cubic antiperovskite Cu3PdN, C substituting for N (CN), 1 of 8 replaced; DFT (r2SCAN); substitution energy: 0.5 eV
Mo2Nb2S5Se3 [#1], Te substituting for Se (TeSe) (site 1 of 3), 1 of 6 replaced; PET-OMat-S (machine-learned potential) (remark: doubtful: it includes the strain energy of another functional's geometry); substitution energy: 0.6 eV
NbTi3Zr3N7 [#8], C substituting for N (CN) (site 1 of 7), 1 of 21 replaced; DFT (r2SCAN); substitution energy: 1.5 eV
SnGe2 [#119], Al substituting for Ge (AlGe) (next to 4 Sn), 1 of 20 replaced; DFT (r2SCAN); substitution energy: 0.5 eV
Mo3TaS6Se2 [#187], Cl substituting for S (ClS) (site 3 of 3), 1 of 18 replaced; DFT (LDA) (remark: doubtful: it includes the strain energy of another functional's geometry); substitution energy: 0.9 eV
ZnPtBa [#194], In substituting for Zn (InZn), 1 of 12 replaced; DFT (PBEsol); substitution energy: 0.2 eV
Ga3InSb4 [#6], Si substituting for Ga (SiGa) (site 2 of 3), 1 of 12 replaced; DFT (LDA) (remark: doubtful: it includes the strain energy of another functional's geometry); substitution energy: 1.2 eV
InRh4NbMg2 [#123], Pt substituting for Rh (PtRh), 1 of 16 replaced; PET-OMat-S (machine-learned potential); substitution energy: 0.0 eV
Co2CaSiGe [#107], As substituting for Si (AsSi), 1 of 5 replaced; hybrid DFT (HSE06) (remark: doubtful: it includes the strain energy of another functional's geometry); substitution energy: -0.2 eV
CdHgTe2 [I-42d], Au substituting for Cd, 1 in 8; DFT (r2SCAN); substitution energy: 1.5 eV
ε-Al8Fe5, Co substituting for Fe (CoFe) (12-fold site), 1 of 10 replaced; SOGGA11 (remark: doubtful: it includes the strain energy of another functional's geometry); substitution energy: -0.1 eV
TaAs [I41md], Zr substituting for Ta, 1 in 18; DFT (PBEsol) (remark: doubtful); substitution energy: -1.0 eV
Zr3C2Sn MAX phase, Hf substituting for Zr (HfZr) (3-fold site), 1 of 18 replaced; MACE-MPA-0 (machine-learned potential); substitution energy: 0.0 eV
SnPtLa [#157], Sb substituting for Sn (SbSn), 1 of 9 replaced; r2SCAN+rVV10; substitution energy: 0.2 eV
Mo2Sb3 [#12], Bi substituting for Sb (BiSb) (site 3 of 3), 1 of 18 replaced; PET-OMat-S (machine-learned potential); substitution energy: 0.7 eV
RuMoV6 [#123], Mn substituting for vanadium (Mn_V) (site 1 of 3), 1 of 24 replaced; PET-OMat-S (machine-learned potential); substitution energy: -0.2 eV